At the HSE06 level, BiSbGa2O6 in Cm shows a hole eff. mass (directional harmonic avg.) of 1.226 m_0.